* an extra Co atom in densified amorphous SiO2, charge +1, mean over cells' lowest sites: r2SCAN (remark: this method missed its lab check; the glass is a bond-switching model) distance from Co to its nearest atom 2.17 Å
* Si (space group No. 227), Co_Si at the 90° Shockley partial, Burgers vector 1/6⟨112⟩, line along ⟨110⟩, glide plane (111), core structure: glide set, with the double-period reconstruction, one defect per 15.4 Å of line: r2SCAN distance from Co to its nearest atom (at the core, charge 0) 2.24 Å, Löwdin charge of Co (at the core, charge 0) 0.57 e, Hirshfeld moment of Co (at the core, charge 0) 1.19 μB, distance of its best site from the core's centre (charge 0) 0.9 Å, excess Voronoi volume of its best site in the clean core (charge 0) 0.0 %
* interstitially incorporated Co in amorphous Zr$_2$Al$_2$O$_7$, q = +3, average of the lowest-energy sites of the cells: r2SCAN (remark: this method missed its lab check; a learned potential made the glass) distance from Co to its nearest atom 1.85 Å